Simulation summary

O vacancy with added H near the amorphous La$_{2}$O$_{3}$/amorphous SiO$_{2}$ interface, 1.6 Å into the amorphous SiO2 from interface 1; HSE06 hybrid DFT (remark: one site in one model; the passivant doesn't stay bonded at the defect; the defect moves or rebonds away from this site; an unsure charge correction; its depth differs with its charge; this method missed its lab check); defect level (+3/+1) above E$_{V}$ of a-La$_{2}$O$_{3}$ 2.64 eV
V_O–2H complex near the interface of a-La$_{2}$O$_{3}$ on a-HfO$_{2}$, 0.5 Å into the amorphous HfO2 from interface 1; TASK (remark: one site in one model; a metastable level in HSE06; the glass itself may hold the carrier; the passivant doesn't stay bonded at the defect; includes a wider rearrangement of the stack; its depth differs with its charge; the same calculation in HSE06 missed its lab check); defect level (+3/+2) above E$_{V}$ of a-La$_{2}$O$_{3}$ 0.45 eV